When trigonal Mo2VSe2Te4 [No. 156] ((0001) plane strained biaxially by +2%, remaining dimensions unchanged) is calculated with rev-vdW-DF2, the theoretical Eg is 0.00 eV.
When trigonal Hg3Mg5S7Se [No. 156] ((0001) plane strained biaxially by +2%) is calculated with PBE0@PBE, the theoretical Eg is 2.16 eV.
We ran SCAN0 on trigonal In2Al4P3Sb3 [No. 156] ((0001) plane strained biaxially by -3%, remaining dimensions unchanged) and found that its theoretical Eg is 0.79 eV.
We ran PBEsol on orthorhombic Cu2MgCl4 [No. 42] and found that its theoretical Eg is 1.62 eV.